Computed values

In the lab, WSi2 (I4/mmm) shows a density of 9.75 g/cm³ (MoSi2 type (C11b), X-ray density). According to DFT-r2SCAN, tetragonal WSi$_{2}$ (I4/mmm) has a density of 9.90 g/cm³, an energy above competing phases of -101 meV/atom, a cohesive energy of 6.08 eV/atom and a states at Fermi level of 0.06 per eV per atom.
According to DFT-r2SCAN, orthorhombic NiGe (Pnma) has a density of 8.21 g/cm³, an energy above competing phases of -38 meV/atom, a cohesive energy of 4.52 eV/atom and a states at Fermi level of 0.29 per eV per atom.
At the DFT-r2SCAN level, Ba3Ti2O7 (I4/mmm) shows a density of 6.01 g/cm³, an energy above competing phases of 8 meV/atom and a cohesive energy of 6.26 eV/atom.
According to DFT-r2SCAN, cubic LiMgAl$_{2}$ (F$\bar{4}$3m) has a density of 2.03 g/cm³, a cohesive energy of 2.62 eV/atom and a states at Fermi level of 0.386 per eV per atom.
At the DFT-r2SCAN level, Ba2NdCu3O6 (#123) shows a density of 6.49 g/cm³, an energy above competing phases of -18 meV/atom and a states at Fermi level of 0.12 per eV per atom.
According to r2SCAN+U, monoclinic Mo$_{4}$O$_{11}$ (Pc) has a density of 4.03 g/cm³ and an energy above competing phases of 4 meV/atom.
Experimentally, GdScO3 (Pnma) has a density of 6.638 g/cm³ (perovskite, from unit-cell volume). At the DFT-r2SCAN level, GdScO3 (Pnma) shows a density of 6.65 g/cm³, an energy above competing phases of -6 meV/atom and a cohesive energy of 7.10 eV/atom.
According to DFT-r2SCAN, shandite-type Ni$_{3}$In$_{2}$S$_{2}$ has a density of 6.89 g/cm³, an energy above competing phases of -67 meV/atom and a states at Fermi level of 0.42 per eV per atom.
At the DFT-r2SCAN level, orthorhombic CaMgAg (Pnma) shows a density of 3.84 g/cm³, a cohesive energy of 2.49 eV/atom and a states at Fermi level of 0.492 per eV per atom.
According to DFT-r2SCAN, orthorhombic V$_{3}$Mo$_{2}$Ru (Cmmm) has a density of 8.84 g/cm³, an energy above competing phases of 3 meV/atom, a cohesive energy of 5.52 eV/atom and a states at Fermi level of 0.55 per eV per atom.
According to DFT-r2SCAN, cubic Pd$_{3}$Cu$_{5}$ (Im$\bar{3}$m) has a density of 10.30 g/cm³, an energy above competing phases of 11 meV/atom, a cohesive energy of 4.08 eV/atom and a states at Fermi level of 0.23 per eV per atom.
Experiment gives Ti2CS (P63/mmc) a density of 4.6 g/cm³ (polycrystal, spark plasma sintered). At the DFT-r2SCAN level, Ti2CS (P63/mmc) shows a density of 4.66 g/cm³, an energy above competing phases of -55 meV/atom, a cohesive energy of 6.41 eV/atom and a states at Fermi level of 0.24 per eV per atom.
According to DFT-r2SCAN, trigonal CaBePH (P3m1) has a density of 2.49 g/cm³, an energy above competing phases of -94 meV/atom and a cohesive energy of 3.79 eV/atom.
At the DFT-r2SCAN level, monoclinic AgMgGaSe$_{3}$ (Cc) shows a density of 4.79 g/cm³, an energy above competing phases of 20 meV/atom and a cohesive energy of 3.33 eV/atom.
At the DFT-r2SCAN level, tetragonal MnFe$_{2}$Co (I4/mmm) shows a density of 7.98 g/cm³, an energy above competing phases of 195 meV/atom, a cohesive energy of 4.28 eV/atom and a states at Fermi level of 0.53 per eV per atom.
According to DFT-r2SCAN, kesterite Cu$_{2}$BeSnSe$_{4}$ has a density of 5.49 g/cm³ and an energy above competing phases of 19 meV/atom.